When Al2AuSc3 [P4/mmm] is calculated with HSE06, the DOS within ~0.4 eV of E_F is 0.479 states/eV per atom, the shear modulus (VRH average) is 47.03 GPa, the isotropic Young's modulus in the Voigt–Reuss–Hill (VRH) scheme is 120.1 GPa, the elastic modulus C11 is 119.2 GPa, the elastic modulus C12 is 83.49 GPa and the elastic modulus C13 is 68.86 GPa.